{"compound": "AlHf5N4", "space_group": "I4/m", "system": "6 GPa", "method": "HSE", "density of states within about 0.2 eV of the Fermi energy [states/eV per atom]": 0.254}
{"compound": "Ni4GeSi", "space_group": "P4mm", "method": "GGA-PBEsol", "out-of-plane (c-axis) ρλ product [10⁻¹⁶ Ω m²]": 32.39}
{"compound": "BaLaZn2Sb2", "space_group": "P-3m1", "method": "PET-MAD-S 1.6 (machine-learned potential)", "bulk modulus B [GPa]": 48}
{"compound": "AlGaAsN", "space_group": "Pmc2_1", "method": "GGA-PBEsol", "density of states within about 0.2 eV of the Fermi energy [states/eV per atom]": 0.022, "Voigt–Reuss–Hill shear modulus [GPa]": 58.94, "Young's modulus (Voigt–Reuss–Hill average) [GPa]": 150.7, "polycrystalline Poisson's ratio ν (Hill average)": 0.279, "Vickers hardness HV from an empirical formula [GPa]": 8.900, "longitudinal sound velocity vl (polycrystalline) [km/s]": 6.294}
{"compound": "VSn3S7Te", "space_group": "P3m1", "method": "rVV10", "single-crystal elastic constant C13 [GPa]": 15.61, "single-crystal elastic constant C33 [GPa]": 34.11, "single-crystal elastic constant C44 [GPa]": 9.47, "largest local spin magnetic moment μ_spin [μB]": 1.302, "polycrystalline Poisson's ratio ν (Hill average)": 0.276}
{"compound": "Mo2MgS4", "space_group": "Fd-3m", "method": "r²SCAN", "frequency of the lowest Γ-point optical mode (negative values denote imaginary frequencies) [cm-1]": -411.8}
{"compound": "Al2CuZnPd4", "space_group": "Cmmm", "method": "r²SCAN", "density of states within about 0.4 eV of the Fermi energy [states/eV per atom]": 0.321, "maximum zone-centre phonon frequency ω_max of the modelled cell [cm-1]": 292.3, "ΔH_mix relative to Pd2CuAl (I4/mmm) and Pd2ZnAl (I4/mmm) [meV atom⁻¹]": 5.280}
{"compound": "AuPtBa2", "space_group": "Amm2", "system": "3 GPa", "method": "r²SCAN", "density of states within about 0.2 eV of the Fermi energy [states/eV per atom]": 0.535, "average vF [10⁵ m/s]": 5.347}